Computed values

InAl7N8 (Cm, No. 8), point defect Cd_Al, ordered-alloy cell, site 2a, N coordination number 4, mean interatomic distance to these N atoms 1.91 Å
functional: r2SCAN meta-GGA
cadmium Bader net charge at a total defect charge of -1: 0.95 e